Simulation summary

| compound | space group | system | theory | result | experiment |
|---|---|---|---|---|---|
| ZnAl2O4 spinel | Fd-3m | - | rigid-ion Morse (force field) | modulus of rigidity (Hill average) 87.28 GPa; E_VRH 232.2 GPa; C11 293.0 GPa; C12 194.7 GPa; C44 128.2 GPa; ν (Hill average) 0.330 | shear modulus = 95.1 GPa (gahnite, Voigt-Reuss-Hill average, Brillouin scattering), Young's modulus = 242 GPa (spinel, ceramic, fully dense), C11 = 295 GPa (spinel, single crystal, 298 K, Brillouin scattering), C12 = 163 GPa (spinel, single crystal, 298 K, Brillouin scattering), C44 = 139 GPa (spinel, single crystal, 298 K, Brillouin scattering) |
| zinc-blende indium monophosphide | - | -1.5% biaxial strain in the (001) plane | PBE0@PBE | theoretical lowest direct bandgap 2.005 eV | unstrained InP (cubic (-43m), F-43m): band gap = 1.35 eV |